{"compound": "Fe4C", "space_group": "I4/mmm", "method": "DFT (r2SCAN)", "ΔH_f [eV atom⁻¹]": 0.1}
{"compound": "GaInSb4", "space_group": "F222", "method": "r2SCAN+rVV10", "ΔH_f [eV atom⁻¹]": 0.0}
{"compound": "Mg2In5Sb7", "space_group": "Imm2", "method": "r2SCAN+rVV10", "ΔH_f [eV atom⁻¹]": -0.2}
{"compound": "Pd2Te", "space_group": "P-62m", "method": "DFT (r2SCAN)", "ΔH_f [eV atom⁻¹]": -0.2}
{"compound": "Al4Ni3Tc7V7B14", "space_group": "Amm2", "system": "spin-restricted", "method": "DFT (r2SCAN)", "ΔH_f [eV atom⁻¹]": -0.7}
{"compound": "IrNi3O5", "space_group": "Pca21", "method": "r2SCAN+U", "ΔH_f [eV atom⁻¹]": -1.1}
{"compound": "In4B", "space_group": "P4/mmm", "method": "DFT (r2SCAN)", "ΔH_f [eV atom⁻¹]": 0.1}
{"compound": "ZnPtCrO3", "space_group": "P-1", "method": "r2SCAN+U", "ΔH_f [eV atom⁻¹]": -1.6}